| formula | symmetry | experiment | method | remark | result |
|---|---|---|---|---|---|
| Ba₂UVO₆ | Fm-3m | - | r2SCAN+U | the magnetic order is undecided | net magnetization 0.30 μB/atom |
| NiAs-type iron(II) sulfide | - | FeS (phase not stated): band gap = 0.1 eV | r²SCAN | - | calculated band-gap energy 0.00 eV |